{"formula": "(103) Be1 Cd2 Te4 Zn1 surface", "sg": "I-4", "xc": "DFT (r2SCAN)", "γ_surf [J/m2]": 0.45}
{"formula": "(0001) Ga3 Hf6 N4 Na2 surface", "sg": "P3m1", "xc": "r²SCAN+rVV10", "γ_surf [J/m2]": 0.38}
{"formula": "(0001) B6 Ba2 S12 Sr1 surface", "sg": "R-3", "case": "alternative termination", "xc": "DFT (r2SCAN)", "remark": "perhaps lowered by a distortion", "γ_surf [J/m2]": 0.30}
{"formula": "(0001) C9 La1 surface", "sg": "P-3m1", "xc": "r²SCAN+D4", "γ_surf [J/m2]": 0.19}
{"formula": "Sr8Al12SbO24I", "sg": "P-43m", "case": "(110) surface", "xc": "DFT (r2SCAN)", "γ_surf [J/m2]": 1.12}
{"formula": "(001) C3 N3 Ta5 surface", "sg": "C2/m", "xc": "DFT (PBEsol)", "γ_surf [J/m2]": 1.44}
{"formula": "(011) Cl8 H8 S8 Sn1 Zn7 surface", "sg": "P1", "xc": "DFT (r2SCAN)", "remark": "perhaps lowered by a distortion", "γ_surf [J/m2]": 0.21}
{"formula": "Sr3Ga2Ge4O14 (strontium gallogermanate)", "sg": "P321", "case": "(10-11) slab", "xc": "DFT (r2SCAN)", "γ_surf [J/m2]": 1.16}
{"formula": "(01-15) H6 Rb2 Si1 Zn1 surface", "sg": "R-3m", "xc": "DFT (r2SCAN)", "γ_surf [J/m2]": 0.11}
{"formula": "ScCrO3 (scandium chromite)", "sg": "R3c", "case": "(0001) slab", "xc": "DFT (r2SCAN)", "remark": "may be polar", "γ_surf [J/m2]": 1.82}
{"formula": "RhPt6Ge", "sg": "Amm2", "case": "(001) surface", "xc": "DFT (r2SCAN)", "γ_surf [J/m2]": 1.32}
{"formula": "(210) Hg1 Mg3 O16 S4 surface", "sg": "P-4m2", "xc": "DFT (r2SCAN)", "γ_surf [J/m2]": 0.35}
{"formula": "(111) Co1 Ni2 W1 surface", "sg": "I4/mmm", "xc": "DFT (r2SCAN)", "γ_surf [J/m2]": 2.89}
{"formula": "(115) Ca5 Ge10 La4 surface", "sg": "Amm2", "xc": "DFT (r2SCAN)", "γ_surf [J/m2]": 0.68}
{"formula": "(11-22) Pr1 Pt1 Sb1 surface", "sg": "P-6m2", "xc": "DFT (r2SCAN)", "γ_surf [J/m2]": 0.88}
{"formula": "Zr3Ta8C7", "sg": "C2/m", "case": "(40-3) surface", "xc": "DFT (r2SCAN)", "γ_surf [J/m2]": 2.16}
{"formula": "(101) In2 S3 Se1 Tl2 surface", "sg": "Fmm2", "xc": "r²SCAN+rVV10", "γ_surf [J/m2]": 0.35}
{"formula": "LaY2Ag3F12", "sg": "P3", "case": "(11-21) surface", "xc": "DFT (r2SCAN)", "γ_surf [J/m2]": 0.65}
{"formula": "Y4Si9", "sg": "P1", "case": "(001) surface", "xc": "r²SCAN+rVV10", "γ_surf [J/m2]": 0.75}
{"formula": "Ge2NbOF7", "sg": "Pc", "case": "(10-1) surface", "xc": "r²SCAN+rVV10", "γ_surf [J/m2]": 0.27}
{"formula": "(0001) Ag4 O13 Ru4 surface", "sg": "R-3m", "xc": "DFT (r2SCAN)", "γ_surf [J/m2]": 0.95}
{"formula": "(111) Cd5 O10 P2 surface", "sg": "P21/c", "xc": "r²SCAN+rVV10", "remark": "perhaps lowered by a distortion", "γ_surf [J/m2]": 1.06}
{"formula": "(0001) Bi2 Hf2 N1 surface", "sg": "R-3m", "xc": "vdW-DF-cx", "γ_surf [J/m2]": 0.21}
{"formula": "(10-17) LiNbO3-type zinc tin trioxide surface", "xc": "DFT (r2SCAN)", "γ_surf [J/m2]": 1.63}
{"formula": "(10-11) Ni2 Y1 surface", "sg": "P6/mmm", "xc": "DFT (r2SCAN)", "γ_surf [J/m2]": 1.45}
{"formula": "BaAl2Si2O8", "sg": "P-3", "case": "(0001) surface, another cut", "xc": "DFT (r2SCAN)", "remark": "may be polar", "γ_surf [J/m2]": 2.13}
{"formula": "Ti3W3Be4Si2", "sg": "Amm2", "case": "(101) surface", "xc": "DFT (r2SCAN)", "γ_surf [J/m2]": 3.06}
{"formula": "Sc2TiO5", "sg": "Pnma", "case": "(101) surface", "xc": "DFT (r2SCAN)", "γ_surf [J/m2]": 0.96}
{"formula": "(110) Pt5 Sn4 Zr4 surface", "sg": "P-43m", "xc": "DFT (r2SCAN)", "γ_surf [J/m2]": 1.48}
{"formula": "Y5Hf3N8", "sg": "P4/mmm", "case": "(110) surface", "xc": "DFT (r2SCAN)", "γ_surf [J/m2]": 1.26}
{"formula": "(001) Mg1 Rh2 Zr1 surface", "sg": "P4/mmm", "xc": "DFT (r2SCAN)", "γ_surf [J/m2]": 1.63}
{"formula": "Cs2TeO4 (caesium tellurate)", "sg": "Pnma", "case": "(010) slab", "xc": "r²SCAN+rVV10", "γ_surf [J/m2]": 0.31}